Simulation summary

- VW2 (space group I4/mmm): DFT-r2SCAN density of electronic states at εF 0.43 per eV per atom
- orthorhombic La3Ni8Zn3 (space group Immm): DFT-r2SCAN density of electronic states at εF 0.61 per eV per atom
- cubic Ba2YPtO6 (space group Fm-3m): DFT-r2SCAN density of electronic states at εF 0.46 per eV per atom
- Zr4MnNiAs2 (space group Pm): DFT-r2SCAN density of electronic states at εF 0.50 per eV per atom